First-principles data

## Al2GeS (I-42d), -0.5% biaxial strain in the (110) plane
HSE06 results
remark: without LO-TO splitting
highest optical phonon frequency at Γ: 404 cm^-1